DFT results

compound	symmetry	case	method	lowest q = 0 optical phonon frequency ν_opt (minus sign if imaginary) [cm^-1]
Tl2AlH5	P4/mmm	-	PET-OMAD-S (machine-learned potential)	-71.62
PdIn	Pm-3m	+2.25% uniaxial strain along [111]	MACE-MPA-0 (machine-learned potential)	114.8
IrRhPt10	C2/m, #12	biaxially strained by +4.5% in the (001) plane	PBEsol	68.28
TiAu2	I4/mmm, #139	+1.6% [100] uniaxial strain	r2SCAN	113.9